ScTaO₄ (010) (P2/c) deposited on Al₂O₃ (011̄2) (R3̄c)
functional: r²SCAN+rVV10 with HSE06 band edges
VBO (ScTaO₄ − Al₂O₃): -0.472 eV
CBO (ScTaO₄ − Al₂O₃): -2.88 eV

CuInS₂ (101) (I4̄2d) deposited on BaO (100) (Fm3̄m)
functional: r²SCAN+rVV10 with HSE06 band edges
VBO (CuInS₂ − BaO): -0.239 eV
CBO (CuInS₂ − BaO): -2.28 eV

YF₃ (010) (Pnma) deposited on CuGaS₂ (110) (I4̄2d)
functional: r²SCAN+rVV10 with HSE06 band edges
VBO (YF₃ − CuGaS₂): -5.29 eV
CBO (YF₃ − CuGaS₂): 2.84 eV

AlInAs₂ (100) (P4̄m2) [zincblende (110)] deposited on Pb₃O₄ (100) (Pbam)
functional: r²SCAN+rVV10 with HSE06 band edges
VBO (AlInAs₂ − Pb₃O₄): 0.800 eV
CBO (AlInAs₂ − Pb₃O₄): 0.456 eV